With PBEsol+D3, we obtain for NaGaAs in C2/m (remark: without LO-TO splitting) a highest-frequency Γ mode without LO–TO splitting of 274 cm-1. With HSE06, we obtain for tetragonal B2PSb in P-4m2 (on the lattice of B2PAs) a calculated Eg^dir of 1.257 eV. With PBEsol+SOC, we obtain for ZrZnGa2 in P4/mmm a D(E) averaged from about 0.2 eV below to about 0.2 eV above EF of 0.262 states/eV per atom and a Fermi velocity averaged over the Fermi surface of 8.466 10⁵ m/s. Calculations on tetragonal ZrNb2W3 in P4/mmm with LDA yield a D(E) averaged from about 0.2 eV below to about 0.2 eV above EF of 1.006 states/eV per atom. Calculations on tetragonal CaTiIr2 in P4/mmm with HSE12 yield a calculated E_gap of 0.0 eV. Calculations on orthorhombic Zr3SiO in Cmcm with r²SCAN yield a frequency of the lowest Γ-point optical mode (negative values denote imaginary frequencies) of 127.4 cm-1. Calculations on monoclinic CaMg5Se6 in C2/m (at 8 GPa) with PET-MAD-S 1.6 (machine-learned potential) yield an atomic volume of 19 A^3/atom. Calculations on orthorhombic Ti3Os in Immm with AM05 (remark: doubtful: it includes the strain energy of another functional's geometry) yield a heat of formation of -0.4 eV atom⁻¹. With PET-OMAD-S (machine-learned potential), we obtain for Cu2AgSn2 in P-3m1 a heat of formation of 0.0 eV atom⁻¹. With PBEsol, we obtain for tetragonal TiAu2 in I4/mmm (+1.6% uniaxial strain along [100]) a D(E) averaged from about 0.2 eV below to about 0.2 eV above EF of 0.604 states/eV per atom, a Fermi velocity averaged over the Fermi surface of 2.071 10⁵ m/s, a spin polarization around the Fermi energy of 27.63 %, a largest on-site spin moment of 0.240 μB, an energy difference ΔE with respect to the unstrained lattice of -0.360 meV per atom and a σ (uniaxial, tension positive) of -0.326 GPa. With rSCAN, we obtain for rhombohedral Ca2IrB in R3m a D(E) averaged from about 0.2 eV below to about 0.2 eV above EF of 0.541 states/eV per atom. With mBEEF, we obtain for monoclinic Cu2HgSnSe2Te2 in C2 a D(E) averaged from about 0.4 eV below to about 0.4 eV above EF of 0.125 states/eV per atom. With MACE-MPA-0 (machine-learned potential), we obtain for tetragonal Ti2Ir3Ga in P4/mmm a frequency of the lowest Γ-point optical mode (negative values denote imaginary frequencies) of 71.60 cm-1. In experiments on WO3 (P21/c), the band gap is 2.8 eV (n-type). Calculations on beta-tungsten(VI) oxide in Pbcn (at 3 GPa) with HSE06 (remark: doubtful: two programs disagree under PBEsol) yield a calculated E_gap of 2.9 eV. Calculations on Si3Ge in C2/m with r²SCAN yield a frequency of the lowest Γ-point optical mode (negative values denote imaginary frequencies) of 92.38 cm-1. With HSE06+D3, we obtain for rhombohedral Sr2SCl2 in R-3m (remark: without LO-TO splitting) a highest-frequency Γ mode without LO–TO splitting of 241 cm-1. Calculations on cubic Ba3Sr in Fm-3m with r²SCAN yield a heat of formation of 0.0 eV atom⁻¹. With PBEsol, we obtain for tetragonal Zr4PdHg in P4/mmm a heat of formation of -0.4 eV atom⁻¹. With SOGGA11, we obtain for orthorhombic LaLuAg2Cu2Zn6 in Imm2 (+1.6% biaxial strain in the (010) plane, other dimensions held) a D(E) averaged from about 0.4 eV below to about 0.4 eV above EF of 0.491 states/eV per atom. Calculations on monoclinic KNa2Sc3Se6 in Cm with LDA yield a hole effective mass (harmonic mean over directions) of 0.379 m0 and a mixing energy relative to KScSe2 and NaScSe2 in the R3m structure of 8.871 meV per atom. With GAM, we obtain for tetragonal Hf4RhZn in P4/mmm an atomic volume of 20 A^3/atom. Calculations on rhombohedral Nb2GaAl3 in R-3m (at 9 GPa) with r²SCAN yield an a-axis length of 5.034 Å, a cell length c of 12.13 Å, a volumetric mass density of 6.299 g/cm³, an average distance from each atom to its closest neighbor of 2.636 Å, a minimum first-shell distance around Al of 2.489 Å and a distance from Al to its farthest first-shell neighbor of 2.517 Å. With r²SCAN, we obtain for RbMgTlF4 in I4mm (+1.2% biaxial strain in the (001) plane) a frequency of the lowest Γ-point optical mode (negative values denote imaginary frequencies) of 49.96 cm-1, an average electronic part of the relative permittivity of 2.600, a static refractive index n(0) averaged over directions of 1.613 and a signed birefringence (nε − nω) of -0.050. Calculations on monoclinic LuWO4 in P2/c (at 5 GPa) with HSE06 yield an atomic volume of 12 A^3/atom. Calculations on tetragonal AgCoPd2As2 in P-4m2 (on the lattice of RhCoPd2As2) with TM yield a D(E) averaged from about 0.2 eV below to about 0.2 eV above EF of 0.620 states/eV per atom, a spin polarization around the Fermi energy of 13.98 % and a largest on-site spin moment of 0.957 μB. Calculations on rhombohedral SiSn in R-3m with WC yield a D(E) averaged from about 0.2 eV below to about 0.2 eV above EF of 0.219 states/eV per atom. Calculations on TaPt2 in Cmcm with r²SCAN (remark: without LO-TO splitting) yield a highest-frequency Γ mode without LO–TO splitting of 181 cm-1. With HSE06, we obtain for tetragonal InB3As4 in P-4m2 (remark: doubtful) a calculated E_gap of 0.6 eV. With PET-OMAD-S (machine-learned potential), we obtain for trigonal Zr2CN4 in P-3m1 (remark: without LO-TO splitting) a highest-frequency Γ mode without LO–TO splitting of 2071 cm-1. With r²SCAN, we obtain for Ti2MnIn in Cmmm an a-axis length of 4.352 Å, a unit cell dimension b of 4.353 Å, a cell length c of 6.718 Å, a volumetric mass density of 6.928 g/cm³, an average distance from each atom to its closest neighbor of 2.668 Å and an average distance from In to its 12 nearest neighbors of 2.987 Å. Calculations on tetragonal InGaB2N4 in I-42m (+1.6% uniaxial strain along [001]) with r2SCAN+D3(BJ) yield a calculated Eg^dir of 2.219 eV. With PBEsol, we obtain for tetragonal BaSr3Sn4O12 in P4/mmm a Debye temperature ΘD from the average sound velocity of 527.3 K.